Simulation summary

formula  symmetry  system  functional  remark  result  observed
Gd3GaO  P-4m2  -  PBEsol  -  bulk modulus 87 GPa  -
ordered FeSi₀.₇₅Ge₀.₂₅  Im3̄m  -  vdW-DF2  -  energy of formation 0.0 eV per atom  -
WMoSn  I4/mmm  -  CHGNet 0.3.0 (machine-learned potential)  doubtful: it relaxed to a cell whose proportions differ from the given one's by over 8%; without LO-TO splitting  top optical phonon 180 cm⁻¹  -
lanthanum sesquiselenide (La₂Se₃)  Pnma  -  HSE06  -  density 6.077 g/cm³; mean distance to the nearest neighbour 3.006 Å; lattice constant a 7.929 Å; lattice constant b 4.296 Å; lattice constant c 16.52 Å; mean distance from Se to its 5 nearest neighbours 3.102 Å  La2Se3 (cubic, I-43d): density 6.15 g/cm³
VWSe₃Te  P3m1  -  LDA  -  volume 20 Å³ per atom  -
Mg₂Sn₂GeO₈  C2  -  PBEsol  -  mean electron mass 0.30 electron masses  -
Cd₂Si₂AsN₃  C2  -  r2SCAN  doubtful: it relaxed to a cell whose proportions differ from the given one's by over 8%  mean electron mass 0.19 electron masses  -
VRuIrGa  F4̄3m  at 1.5 GPa  LDA  -  net moment 0.2 μB per atom  -
Zr₃SiSe  Cmcm  -  r2SCAN  -  density of states within about 0.2 eV of the Fermi level 0.454 states/eV per atom  -
zinc sulphide (ZnS)  P6₃mc  at 5 GPa  r2SCAN  -  calculated smallest direct gap 2.976 eV  ZnS (sphalerite, F-43m) at ambient pressure: band gap 3.7 eV (0 K)
trinickel boride (Ni₃B)  R3̄c  -  rMS-RPBEl  -  calculated band gap 0.0 eV  Ni3B (Pnma): band gap 0 eV (a metal, no gap)
Al4BP5  R3m  -  HSE06  -  calculated smallest direct gap 1.881 eV; hole mass (harmonic mean over directions) 0.351 m_e  -
Li₇P  Fm3̄m  -  MS2  -  calculated band gap 0.0 eV  -
KSnH  Ama2  (001) biaxial strain, ε = -3%  PET-OMAD-S (machine-learned potential)  without LO-TO splitting  top optical phonon 1464 cm⁻¹  -
PdAu₂In  P4/mmm  -  HSEsol  -  calculated band gap 0.0 eV  -
C40 VSi2  P6222  -2.4% uniaxial strain along [11-20]  r2SCAN  -  density of states within about 0.2 eV of the Fermi level 0.557 states/eV per atom; energy relative to the unstrained cell 9.239 meV/atom; uniaxial stress, positive in tension -10.03 GPa  -